crystal & symmetry & system & functional & remark & K$_0$ [GPa] & observed \\
\hline
simple cubic Sb & - & - & vdW-DF-cx & - & 62 & Sb (R-3m): bulk modulus = 40.43 GPa (298 K, isothermal) \\
orthorhombic HInO$_2$ & Pmn2$_1$ & - & PBE & - & 114 & - \\
cubic Ta$_6$GeSi & Pm$\bar{3}$ & - & PBEsol & - & 209 & - \\
NaGaS2 & I4/mcm & - & PBEsol & - & 36 & - \\
zinc-blende GaSb & F-43m & - & PBEsol+D3(BJ) & - & 58 & bulk modulus = 57 GPa (zincblende) \\
hexagonal AgSn$_3$ & P$\bar{6}$m2 & - & MACE-MPA-0 (machine-learned potential) & - & 50 & - \\
trigonal Zn$_2$NCl & P3m1 & - & PBE+D3(BJ) & - & 50 & - \\
monoclinic HfMo$_3$N$_4$ & P2/m & - & SevenNet-0 (machine-learned potential) & - & 329 & - \\
trigonal Fe$_2$Co$_5$Cu$_3$ & P3m1 & - & EAM (force field) & - & 153 & - \\
rhombohedral Nb$_3$V$_3$Sn$_2$ & R32 & - & MACE-MPA-0 (machine-learned potential) & - & 124 & - \\
InCuSn2 & Pmma & - & SevenNet-l3i5 (machine-learned potential) & - & 33 & - \\
orthorhombic Zr$_3$TiSe$_8$ & Pmm2 & - & SevenNet-0 (machine-learned potential) & doubtful: it relaxed to a cell whose proportions differ from the given one's by over 8% & 17 & - \\
Pb3S2Se & P-3m1 & - & PBE & - & 51 & - \\
trigonal Ba$_3$ZrPb$_2$O$_9$ & P$\bar{3}$m1 & - & PBEsol & - & 134 & - \\
trigonal MgCdSe$_2$ & P3m1 & in the unit cell of MgZnSe$_2$ & PET-OMat-S (machine-learned potential) & - & 71 & - \\
cubic BaHg & Pm$\bar{3}$m & - & PBE+D3 & - & 26 & - \\
cubic Li$_3$In & Fm$\bar{3}$m & in the unit cell of Li$_3$Cd & LDA & - & 37 & - \\
Nb & - & - & RPBE & - & 162 & bulk modulus = 170 GPa (bcc) \\
tetragonal Ba$_2$BiNbO$_6$ & P4/mmm & - & MACE-MPA-0 (machine-learned potential) & - & 106 & - \\
rhombohedral CdHg$_6$Se$_3$Te$_4$ & R3m & - & Stillinger-Weber (force field) & - & 46 & - \\
tetragonal CaSrHf$_2$O$_6$ & P4/mmm & - & MACE-MPA-0 (machine-learned potential) & - & 167 & - \\
orthorhombic Cu$_6$AlGe & Pmm2 & - & SevenNet-l3i5 (machine-learned potential) & - & 136 & - \\
tetragonal GeSnO$_2$ & P4mm & - & rev-vdW-DF2 & - & 44 & - \\
SnSb2O6 & R3 & - & SevenNet-l3i5 (machine-learned potential) & - & 39 & - \\